| compound | symmetry | system | method | formation energy E_f [eV] |
|---|---|---|---|---|
| Zr2TiGeO8 | Cmm2 | neutral Ge-on-Zr antisite (site 1 of 2), 24-atom cell, from the pure elements | vdW-DF3-opt1 | 6.0 |